| formula | symmetry | system | theory | remark | mean lattice thermal conductivity at 300 K by the Boltzmann equation in r2SCAN [W/(m K)] | lattice thermal conductivity in its worst direction at 300 K by the Boltzmann equation in r2SCAN [W/(m K)] | ratio of the best direction's lattice thermal conductivity to the worst's at 300 K by the Boltzmann equation in r2SCAN | mean lattice thermal conductivity in grains of 1 nm at 300 K by the Boltzmann equation in r2SCAN [W/(m K)] |
|---|---|---|---|---|---|---|---|---|
| orthorhombic Y2GaS | Cmcm, No. 63 | temperature: 300, grain: 1 | Boltzmann equation in r2SCAN+rVV10 | without scattering by electrons; metallic, and in good metals electrons carry most of the heat; the lattice part leaves out scattering by electrons, so may be too high | 12.24 | 6.68 | 2.47 | 0.596 |